[DFT-PBE] ordered HgTe0.5S0.5 in R-3m, no. 166 (remark: doubtful: it includes the strain energy of another functional's geometry): E_form = 0.0 eV/atom
[DFT-PBE] Ti2NbN3 in C2/m, C2/m order with 50% unlike pairs: E_form = -1.5 eV/atom